Simulation summary

crystal, case, functional, remark, result
gaseous ZnMe(NMe2)⁺, "doublet, cation of: (dimethylamido)(methyl)zinc", ωB97X-D3(BJ), a structure keeps a stray imaginary mode, centre-to-ligand Zn–C distance 1.912 Å; distance between Zn and N 1.952 Å; θ_C-Zn-N 180 °
gaseous ZnMe(OAc)⁺, "doublet, cation of: (acetato)(methyl)zinc", ωB97X-D3(BJ), -, centre-to-ligand Zn–C distance 2.191 Å; shortest central atom–ligand distance d(Zn–O) 1.950 Å; longest Zn(center)–O(ligand) distance 1.961 Å; smallest angle subtended at zinc by its carbon and oxygen neighbours 141 °; max. bond angle C-Zn-O 151 °; oxygen–zinc–oxygen angle 68 °
gaseous ZnMe(NMe2), -, PBE0-D3(BJ), -, Zn-C bond length (central atom to ligand) 1.910 Å; Zn-N bond length (central atom to ligand) 1.806 Å; IAO partial charge of the central Zn atom 1.25 e; Bader charge of the central Zn atom 0.92 e
gaseous ZnMeF⁺, "doublet, cation of: fluoro(methyl)zinc", ωB97X-D3(BJ), -, distance between Zn and C 2.169 Å; distance between Zn and F 1.721 Å; θ_C-Zn-F 179 °
gaseous ZnEt2, name: diethylzinc (DEZ), ωB97X-D3(BJ), -, centre-to-ligand Zn–C distance 1.955 Å; carbon–zinc–carbon angle 180 °
TS for the homogeneous vapor-phase exchange of ligands that converts Pt(CH2CHCH2)2 and Zn(C2H5)2 into Pt(CH2CHCH2)(C2H5) and Zn(CH2CHCH2)(C2H5), singlet path, ωB97X-D3(BJ), -, Zn···C separation in the nascent bond 2.63 Å; Mayer bond order of the forming Zn-C bond 0.25
gaseous ZnMe(SiMe3), -, PBE0-D3(BJ), -, Zn-C bond length (central atom to ligand) 1.945 Å; Zn-Si bond length (central atom to ligand) 2.372 Å; IAO partial charge of the central Zn atom 1.02 e; Bader charge of the central Zn atom 0.49 e
gaseous ZnEt(NHMe)⁻, "doublet, anion of: ethyl(methylamido)zinc", ωB97X-D3(BJ), the ion is at best metastable, centre-to-ligand Zn–C distance 2.034 Å; distance between Zn and N 1.908 Å; θ_C-Zn-N 126 °
TS for the homogeneous vapor-phase exchange of ligands that converts Co(CH2CHCH2)(CO)3 and Zn(C2H5)2 into Co(C2H5)(CO)3 and Zn(CH2CHCH2)(C2H5), singlet path, ωB97X-D3(BJ), -, Zn···C separation in the nascent bond 2.38 Å; Mayer bond order of the forming Zn-C bond 0.43
gaseous ZnMe2, -, PBE0-D3(BJ), -, Zn-C bond length (central atom to ligand) 1.926 Å; IAO partial charge of the central Zn atom 1.17 e; Bader charge of the central Zn atom 0.82 e
gaseous ZnEt(NiPr2)⁻, "doublet, anion of: (diisopropylamido)(ethyl)zinc", ωB97X-D3(BJ), the ion is at best metastable, centre-to-ligand Zn–C distance 2.038 Å; distance between Zn and N 1.948 Å; θ_C-Zn-N 127 °
the transition state of the gas-phase silylation Zn(C2H5)2 + SiH2Cl2 → Zn(SiHCl2)(C2H5) + C2H6, singlet path, ωB97X-D3(BJ), -, breaking Zn–C bond length 2.14 Å; Mayer bond order of the breaking Zn–C bond 0.57; breaking H–Si bond length 1.88 Å; Mayer bond order of the breaking H–Si bond 0.54; Zn···Si separation in the nascent bond 2.96 Å; Mayer bond order of the forming Zn-Si bond 0.00
gaseous ZnEtI⁺, "doublet, cation of: ethyliodozinc", ωB97X-D3(BJ), -, centre-to-ligand Zn–C distance 2.152 Å; distance between Zn and I 2.366 Å; θ_C-Zn-I 178 °
gaseous ZnMe(SH)⁺, "doublet, cation of: methyl(sulfanyl)zinc", ωB97X-D3(BJ), -, distance between Zn and C 1.919 Å; distance between Zn and S 2.362 Å; θ_C-Zn-S 180 °
gaseous Zn(iPr)Cl, -, PBE0-D3(BJ), -, Zn-C bond length (central atom to ligand) 1.938 Å; Zn-Cl bond length (central atom to ligand) 2.097 Å; IAO partial charge of the central Zn atom 1.19 e; Bader charge of the central Zn atom 0.90 e